First-principles data

* orthorhombic Al2W2SO7 in No. 44: PET-OMAD-S (machine-learned potential) (remark: doubtful: the cell and its end members may not have kept one structure) mixing energy relative to WAlO4 and WAlS4 in the Cmmm structure 185.3 meV atom⁻¹
* orthorhombic Al2W2S5O3 in No. 44: AM05 (remark: doubtful: the cell and its end members may not have kept one structure) mixing energy relative to WAlO4 and WAlS4 in the Cmmm structure 67.95 meV atom⁻¹